DFT results

We ran PBEsol on the neutral V_Sr defect (10-fold site) in OSr2Te in P4/nmm (32-atom cell) (remark: doubtful) and found that its calculated widest gap near the Fermi level is 0.814 eV.
We ran r2SCAN on Eu(10-10) surface in P63/mmc (9.9 Å film) (remark: doubtful: it includes the strain energy of another functional's geometry) and found that its surface energy is 0.6 J/m2.
When the Al_Ge defect in GeIr2LaSn in P4/nmm (1 in 8) is calculated with PBEsol, the substitution energy is 0.0 eV.
We ran PBEsol on a thin film exposing the (11-20) face of Ba2Pt (about 9 Å thick) and found that its lattice constant a is 7.669 Å, its lattice constant b is 7.826 Å, its mean distance to the nearest neighbour is 2.955 Å and its height between the outermost atoms is 6.686 Å.
When AuS4ScSn in Imma is calculated with r2SCAN, the volume is 22 Å³/atom.
We ran TM on the neutral H_i defect in Bi2RuSc6 in P-62m (27-atom cell, from the pure elements) (remark: doubtful: it includes the strain energy of another functional's geometry) and found that its formation energy is -0.8 eV.
We ran PBEsol on the neutral V_Se defect (next to 1 Cd and 3 Mg) in Cd4Mg2S3Se3 in P3m1 (48-atom cell, from the pure elements) and found that its formation energy is 3.3 eV.
When the Ni_Cr defect in Cr3Ge in Pm-3n (1 in 24) is calculated with MACE-MPA-0 (machine-learned potential), the substitution energy is 0.5 eV.
When the Cl_S defect (site 3 of 4) in S4SnW in P-3m1 (1 in 24) is calculated with N12 (remark: doubtful: it includes the strain energy of another functional's geometry), the substitution energy is 1.4 eV.
We ran HSE06 on the neutral V_Ga defect (site 1 of 3) in Ga8Mg2Pd in P4/mmm (33-atom cell, from the pure elements) (remark: doubtful: it includes the strain energy of another functional's geometry) and found that its formation energy is -0.2 eV.
We ran r2SCAN on Ca3MgO4 in P4/mmm and found that its lattice constant a is 3.332 Å and its lattice constant c is 9.309 Å.
When the Pb_P defect in P2S6Zr in P42/m (1 in 8) is calculated with HSE06, the calculated gap between filled and empty levels is 1.361 eV, the net spin moment of the cell is 1 μB and the largest spin moment on one atom is 0.295 μB.